| compound | symmetry | functional | remark | enthalpy of mixing ΔH_mix from the Fm-3m end members CdS and ZnS [meV per atom] |
|---|---|---|---|---|
| ordered Zn0.5Cd0.5S | P4/mmm | DFT-PBEsol | doubtful: the cell and its end members may not have kept one structure | 56.07 |